Within harmonic transition-state theory on r²SCAN+rVV10//rev-vdW-DF2, the reaction MoCp2* + O* → Mo(cyclo[CCHCHCHCH])(Cp)* + OH* on Mo(321) (remark: the same calculation in rev-vdW-DF2 missed its lab check on barriers; the barrier may be far too high, as the path may not begin at the reactant's lowest pose) is found to have a log10 of the forward reaction rate per site in s⁻¹ at unit coverages and 200 °C of -3.6, a log10 of the forward reaction rate per site in s⁻¹ at unit coverages and 300 °C of -0.8, a log10 of the forward reaction rate per site in s⁻¹ at unit coverages and 400 °C of 1.2 and a log10 k_b (s⁻¹ per site, unit coverages) at 300 °C of 1.6.